DFT results

Q: What does GGA-PBEsol give for the (1 1 0) surface plane of Al₂NiPt (Fm3̄m, #225) (4.2 Å thin film)?
A: The work function Φ is 4.9 eV.

Task: estimate the HSE result for a (10-10) film of Hf6Sn2Ge (about 13 Å thick (on the ordered crystal's own axes), with Zn for the outermost Sn).
Answer: work function Φ 3.7 eV

Task: estimate the HSE result for the (101̄0) surface plane of CuIn₃La₃Pt₂ (P6̄2m, #189) (13.3 Å thin film).
Answer: work function Φ 2.7 eV

Task: estimate the SOGGA result for the (1 0 0) surface plane of Ni₆Se₂Sn (I4mm, #107) (3.6 Å thin film).
Answer: work function Φ 4.5 eV

Q: What does mTASK give for the (101̄0) surface plane of AlMgZr (P6̄2m, #189) (6.8 Å thin film)?
A: The work function Φ is 3.5 eV.

Q: What does r²SCAN give for a slab model of the (110) surface of CuPd₂V (approximately 8 Å thick, with Au on the outermost Cu sites)?
A: The work function Φ is 4.9 eV.

Q: What does HISS give for the (112̄0) surface plane of Co₂La₆Rh (P3̄1m, #162) (7.0 Å thin film)?
A: The work function Φ is 2.6 eV.

Q: What does GGA-PBEsol give for a (010) film of BaIr2Sn2 (about 12 Å thick (on the ordered crystal's own axes), with Si for the outermost Sn)?
A: The work function Φ is 3.9 eV.